Calculated properties

We ran PBEsol ΔSCF on r2SCAN+rVV10 geometries on a surface Ru atom (bonded to 6 Al and 4 Ru, and to N and Hf of the adsorbate; 0.2 Å above the adsorbate-free surface's top heavy atom) beside intact adsorbed HfCp(NMe2)3 on clean RuAl(110) (surface concentration Γ = 1.00 nm⁻²) (remark: its lab check passed, but had no case like this; partly dissociated, with a bond stretched by over 18%; at best metastable, as a reacted form is lower) and found that its ruthenium 3d5/2 core-electron binding energy shift (ΔCEBE) from the same level in the substrate is 0.28 eV.